First-principles data

Compound & Space group & Theory & Remark & Ga₂Al₃Sb₅–Ga₂Al₃P₅ mixing energy (Cm endmembers as reference) [meV per atom] \\
\hline
ordered Ga₀.₄Al₀.₆Sb₀.₄P₀.₆ & Cm, #8 & HSE06 & - & 35.98 \\
ordered Ga₀.₄Al₀.₆Sb₀.₂P₀.₈ & Cm, #8 & PBEsol+D3(BJ) & doubtful: it includes the strain energy of another functional's geometry & 15.09 \\